DFT results

With DFT-PBEsol, we obtain for ThMg2CrC2N2 (space group P63/mmc, No. 194) a V/N of 12.2 Å³/atom.
With DFT-HSE06, we obtain for Ni(SH)Br (space group Pmn21, No. 31) a HSE06-calculated average altermagnetic (AM) splitting of opposite-spin bands of 0.111 eV.
Calculations on ordered Rb0.5Li0.5CuCl2 (space group I222, No. 23) with r2SCAN+rVV10 yield a V/N of 24.2 Å³/atom.
Calculations on the (11-23) rhombohedral CsGeBr3 surface with r2SCAN+rVV10 yield a surface energy of 0.24 J/m2.
With DFT-r2SCAN, we obtain for ZrTi2NbVN5 (space group R3m, No. 160) (nonmagnetic calculation) a bulk modulus of 292 GPa.
Calculations on Fe2GaO4 (space group P41, No. 76) with r2SCAN+U yield a largest local moment of 3.97 Bohr magnetons, a magnetization of 0.00 T and an energy advantage of parallel spin alignment over the best alternative arrangement of -2 meV per magnetic atom. As measured, Fe2GaO4 (spinel, Fd-3m) has a saturation moment per atom of 0.667 μB (slowly cooled).
Calculations on MgAl2O4 (space group R3m, No. 160) with DFT-r2SCAN yield an energy relative to competing phases of 171 meV atom⁻¹.
With r2SCAN+U, we obtain for TlFeO(CO3) (space group P21/c, No. 14) a total magnetic moment per atom of 0.00 μB/atom.
Calculations on CaPtOF2 (space group Pmm2, No. 25) with DFT-r2SCAN (remark: the magnetic order is undecided) yield a total magnetic moment per atom of 0.02 μB/atom.
With PET-MAD, harmonic, on a structure that the potential relaxed and DFT didn't, we obtain for IrZn2Sb (space group C2/m, No. 12) a minimum optical mode frequency at Γ from a machine-learning force field (MLFF, imaginary modes negative) of -34 1/cm, a ML-potential frequency of the top Gamma-point phonon excluding the LO shift of 266 1/cm, a lowest cell-doubling zone-boundary phonon frequency (MLIP, imaginary modes shown as negative) of -34 1/cm, a frequency of the most unstable phonon mode with a machine-learned interatomic potential (negative, or 0 if all modes are stable) of -34 1/cm and a phonon ω_max (MLIP) of 266 1/cm.
Calculations on Rb3NbTe4 (space group I-43m, No. 217) with r2SCAN+rVV10 yield a crystal density of 4.29 g/cc, an energy relative to competing phases of 42 meV atom⁻¹ and an energy of cohesion of 3.36 eV atom⁻¹.
With r2SCAN+rVV10, we obtain for Ga2RuO7 (space group Pa-3, No. 205) a ΔHf of -1.04 eV atom⁻¹.